DFT results

According to r2SCAN on HSE06 geometries, Y on Ti's site next to Y on Ti's site in anatase TiO2 (space group I41/amd) (charge -1, spin 1/2, about C1 symmetry, nucleus: Y with 6 O at 2.10 to 2.28 Å, part of the defect, 4.64 Å from the atom with the most spin) has a ∫(ρ↑ − ρ↓) dV over the atom's Voronoi cell of 0.000 electrons.
According to r2SCAN molecular dynamics, a recoiling N atom in Si2N2O (sinoite structure, axes c < b < a, bonded to 3 Si, 200-atom cell at 0 K, kicked along [-0.82 0.89 1], 38° from pointing at a bonded neighbour, on a line that passes 1.0 Å from the O atom 2.5 Å ahead, one trajectory after a recoil of 20.6 eV) has a recoil atom displacement after 294.42 fs of 3.20 angstrom.
According to HSE06 ΔSCF on r2SCAN geometries, Co replacing Ga in monoclinic Ga2O3 (charge 0, on the Ga site with 6 O at 1.94 to 2.07 Å, atom: Ga with 4 O at 1.84 to 1.88 Å, 3.4 Å from the defect) (remark: such values missed their lab check, which had only other elements; the ground state's spin is unsure) has a Ga 2p binding energy shift with respect to the corresponding site in the pristine bulk of 0.02 eV and a Ga 2p core-level binding energy shift relative to the average over Ga sites in the perfect crystal of 0.07 eV.
According to ωB97X-D3(BJ), the homogeneous gas-phase protolytic reaction between Ta(CH3)3(NH2)Cl and NH3 producing Ta(CH3)3(NH2)2 and HCl has a length of the first reactant's tantalum–chlorine bond undergoing reaction of 2.36 angstrom, a first-reactant Mayer bond order for the Ta–Cl bond that undergoes reaction of 1.04, a Hirshfeld charge q_Ta in reactant 1 of 0.71 e, a length of the hydrogen–nitrogen bond that reacts in the second reactant of 1.01 angstrom and a H–N Mayer bond order in the second reactant (reacting bond) of 1.00.